melt-quenched amorphous aluminum-oxygen (40 at.% Al and 60 at.% O), Fe interstitial (Feᵢ), averaged over sites by HSE06 hybrid DFT (remark: this method missed its lab check; a learned potential made the glass) -> +3 → +2 charge transition level above the valence band top, atoms fixed in the relaxed structure of charge state +3 2.40 eV, vertical transition level (+3 → +2), depth below the conduction band minimum 3.07 eV, +2 → +1 charge transition level above the valence band top, atoms fixed in the relaxed structure of charge state +2 5.01 eV, vertical transition level (+2 → +1), depth below the conduction band minimum 0.44 eV, +1 → +2 charge transition level above the valence band top, atoms fixed in the relaxed structure of charge state +1 2.23 eV, vertical transition level (+1 → +2), depth below the conduction band minimum 3.23 eV